Computed values

When the GaSb/In0.625Al0.3125Ga0.0625As0.8125Sb0.1875 heterojunction (substrate: GaSb(001)) is calculated with HSE06 with spin–orbit coupling, the conduction band offset of In0.625Al0.3125Ga0.0625As0.8125Sb0.1875 with respect to GaSb is -0.494 eV, the valence band offset of GaSb with respect to In0.625Al0.3125Ga0.0625As0.8125Sb0.1875 is 0.532 eV, the theoretical energy gap of GaSb is 0.589 eV and the theoretical energy gap of In0.625Al0.3125Ga0.0625As0.8125Sb0.1875 is 0.627 eV.
When AlAs0.25P0.75/MgS0.5Se0.5 on GaAs(110) is calculated with HSE06 with spin–orbit coupling (remark: this method failed a lab check: barrier for electrons), the conduction band offset of MgS0.5Se0.5 with respect to AlAs0.25P0.75 is 0.374 eV.
When the Sr0.5Ca0.5SnO3/KTaO3 heterojunction (substrate: SrTiO3(001)) is calculated with a dielectric-dependent hybrid with spin–orbit coupling (remark: this method failed a lab check: barrier for electrons), the conduction band offset of KTaO3 with respect to Sr0.5Ca0.5SnO3 is -0.759 eV.
When YScO3/K0.5Na0.5Ta0.25Nb0.75O3 on SrTiO3(001) is calculated with a dielectric-dependent hybrid with spin–orbit coupling (remark: this method failed a lab check: barrier for electrons), the conduction band offset of K0.5Na0.5Ta0.25Nb0.75O3 with respect to YScO3 is -3.427 eV.